Within PBE, the Vac_Si (q = 0) defect in GeSi2N4 in I-42d (periodic cell with 28 atoms) is found to have a total magnetization of the cell of 4 μ_B and a highest spin magnetic moment among all atomic sites of 0.471 μ_B. A (11-20)-oriented surface of ordered Mg0.5Zn0.5O in R3m (8.1 Å thick film) was studied in PBE, where its conduction band minimum below the vacuum level equals 3.53 eV.